DFT results

Ca2Al2Se5 in P21 by r²SCAN+rVV10 => energy of formation -1.53 eV/atom
KCsTe$_{3}$ in Pmmm by PBE => net moment 0.00 μB/atom
LaYB2N4 in R32 by r²SCAN+rVV10 => calculated least direct gap 2.62 eV
LiCo2O4 in C2/c by r²SCAN+U+rVV10 => density 5.00 g/cm³, energy above competing phases 14 meV/atom
NiCu$_{2}$K$_{2}$O$_{4}$ in C2/m by HSE06 => calculated band gap 2.36 eV
NaCsTe in P4/nmm by PBE => volume 41.4 Å³/atom
AlNdTeO$_{6}$ in P$\bar{3}$1c by r²SCAN+rVV10 (remark: 4f levels left out) => calculated band gap 4.48 eV
MoFeCl$_{6}$ in Cc, transition: Curie by r²SCAN linear response, mean field => mean-field Curie temperature by linear response 377 K
WMnRbBr$_{6}$ in Pmma by r²SCAN+U+rVV10 => density 4.37 g/cm³, energy above competing phases 50 meV/atom
MgCeF$_{6}$ in Fm$\bar{3}$m by PBE => volume 18.4 Å³/atom
NpCoB4 in Pbam by r2SCAN => volume 9.6 Å³/atom
Mn$_{2}$BiNa$_{3}$O$_{6}$ in P$\bar{1}$ by r²SCAN+U+rVV10 => largest atomic moment 3.32 μB, magnetisation 0.00 T, lead of parallel spins over the best other order -28 meV per magnetic atom
OsLaSi in Pnma, no spin by r2SCAN => energy of formation -0.58 eV/atom
Sr2CuAuAs2 in Pmm2 by HSE06 => calculated band gap 0.00 eV
LuLiF$_{4}$ in I4$_{1}$/a by PBE => volume 11.9 Å³/atom
NiCoSiP in P4/nmm by r2SCAN => volume 11.2 Å³/atom
TaCuS$_{2}$ in R3m by r2SCAN => bulk modulus 129 GPa
Li$_{3}$SbSe$_{3}$ in R3c by r2SCAN => calculated band gap 2.42 eV
MnLa$_{2}$BaTe$_{5}$ in I4/mcm by PBE => largest atomic moment 3.96 μB, magnetisation 0.00 T, lead of parallel spins over the best other order -37.9 meV per magnetic atom
CaEu3Cl4F4 in P4mm by r2SCAN => energy of formation -3.50 eV/atom
RbZnScF6 in P4/nmm by r2SCAN => energy of formation -3.44 eV/atom
VFeCu$_{2}$O$_{4}$ in P$\bar{1}$ by r²SCAN+U => energy of formation -1.53 eV/atom
NbSeBr in C2/m by r2SCAN => volume 25.1 Å³/atom
Ni$_{6}$As in P6$_{3}$/m by PBE => largest atomic moment 0.39 μB, magnetisation 0.00 T, size of the spin polarisation at Fermi level 0.0 %, lead of parallel spins over the best other order 0.0 meV per magnetic atom
P$_{4}$S$_{4}$N$_{2}$H$_{6}$ in P1, gap: HSE06, wavelength: 589, thickness: 500 by r²SCAN+D4 with independent particles and HSE06's gap, where absorption reaches 1 per μm (remark: by direct transitions alone, 0.34 eV above the indirect gap) => photon energy at which absorption reaches 1 per μm 3.56 eV
Li$_{2}$SiTeO$_{6}$ in P$\bar{3}$1c by r²SCAN+rVV10 => energy of formation -2.06 eV/atom
NiMn$_{2}$P$_{2}$ in P$\bar{4}$m2 by r2SCAN => density 5.64 g/cm³, cohesive energy 4.18 eV/atom, states at Fermi level 0.34 per eV per atom
AcHCl$_{2}$ in P6$_{3}$/mmc by rev-vdW-DF2 => energy of formation -2.00 eV/atom
AlInO$_{3}$ in P6$_{3}$/mmc by PBE => density 5.61 g/cm³, energy above competing phases 34 meV/atom, cohesive energy 5.26 eV/atom
Eu$_{3}$SiO in Pm$\bar{3}$m by r2SCAN => volume 23.4 Å³/atom
Li7Ge3OsO12 in C2 by r2SCAN => net moment 0.00 μB/atom
In$_{2}$Sr$_{3}$P$_{4}$ in Pnnm by HSE06 => calculated least direct gap 1.31 eV